| Formula | Symmetry | System | Theory | Quadrupole splitting ΔEQ of Au [mm/s] | Electric field gradient Vzz at Au [×10²¹ V/m²] | Au quadrupolar asymmetry parameter ηQ |
|---|---|---|---|---|---|---|
| AuY6Te2 | Pnma | 197Au Mössbauer spectrum | r²SCAN+rVV10 | 2.49 | 23.2 | 0.29 |